Calculated properties

Mn2Se2S [No. 166]; r2SCAN+rVV10; saturation magnetization: 0.95 T; spin polarization at the Fermi level: 100 %
SrAgIO6 [No. 149]; r²SCAN; enthalpy of formation: -0.96 eV atom⁻¹
Rh2PdSb [No. 123]; r²SCAN; real permittivity ε′ at 633 nm: -5.3; imaginary permittivity ε″ at 633 nm: 38
YCu2Al4 [No. 62]; r²SCAN; unscreened intraband plasma energy: 3.67 eV; smallest principal Drude plasma energy ħω_p: 2.41 eV; ħω of the lowest plasmon: 15.40 eV; total solar absorptance of an opaque surface: 40 %; luminous transmittance of a 10 nm thick film: 15 %; width of the hyperbolic frequency range: 0.00 eV
MgFeIrO6 [No. 163]; r2SCAN+U; per-atom electron population of the occupied Fe(3d) states: 5.6; occupied Fe 3d band centre relative to EF: -6.20 eV; per-atom electron population of the occupied Ir(5d) states: 5.9; occupied Ir 5d band centre relative to EF: -5.76 eV; per-atom electron population of the occupied O(2p) states: 4.9; occupied O 2p band centre relative to EF: -3.33 eV
Zr3GaC [Cmcm]; r²SCAN; shear modulus of elasticity: 93.9 GPa; elastic modulus: 230 GPa; lateral contraction ratio ν: 0.23; ρ: 6.63 g cm⁻³; incompressibility K: 139 GPa; elastic anisotropy index Aᵁ: 0.21
LaCuSn3 [Cmmm]; r²SCAN; calculated band gap Eg: 0.00 eV
Rb5AlMo4O16 [No. 1]; r²SCAN; per-atom electron population of the occupied Rb(4p) states: 6.0; rubidium 4p band centre (filled states only, valence band top at zero): -8.68 eV; per-atom electron population of the occupied Al(3p) states: 0.6; aluminum 3p band centre (filled states only, valence band top at zero): -4.16 eV; per-atom electron population of the occupied Mo(4d) states: 3.5; molybdenum 4d band centre (filled states only, valence band top at zero): -3.75 eV